{"compound": "wurtzite GaN", "space_group": "P63mc", "system": "Fe on Ga's site next to Li on Ga's site, charge 0, spin 5/2, about C1 symmetry, nucleus: Ga with 4 N at 1.93 to 1.95 Å, 5.54 Å from the atom with the most spin", "method": "DD-PBE0 on HSE06 geometries", "remark": "the ground state is unsure; may be spin-contaminated", "⁶⁹Ga quadrupolar coupling constant C_Q [MHz]": 13.6, "spin density integrated over the atom's Voronoi cell [electrons]": -0.005}
{"compound": "monoclinic gallia", "system": "point defect Ag_{Ga}, charge 0, spin 1, on the Ga site with 6 O at a mean 2.00 Å, about Cs symmetry, nucleus: Ga with 4 O at 1.83 to 1.86 Å, 3.36 Å from the atom with the most spin, mean of 2 alike", "method": "DD-PBE0 on HSE06 geometries", "⁶⁹Ga quadrupolar coupling constant C_Q [MHz]": 13.0, "spin density integrated over the atom's Voronoi cell [electrons]": 0.001}